Calculated properties

formula; symmetry; theory; remark; E_mix (ref. CuTlSn2P4 and AgTlSn2P4, both I-4) [meV/atom]
CuAgTl2Sn4P8; C2; PBE; doubtful: it includes the strain energy of another functional's geometry; 3.743